{"compound": "Ba2Mg2AsPH2", "space_group": "P31m", "method": "vdW-DF-cx", "remark": "doubtful: it includes the strain energy of another functional's geometry", "energy relative to the composition-weighted average of BaMgAsH and BaMgPH in their P3m1 forms [meV/atom]": 0.784}
{"compound": "Ba6Mg6AsP5H6", "space_group": "P31m", "method": "vdW-DF-cx", "remark": "doubtful: it includes the strain energy of another functional's geometry", "energy relative to the composition-weighted average of BaMgAsH and BaMgPH in their P3m1 forms [meV/atom]": 0.435}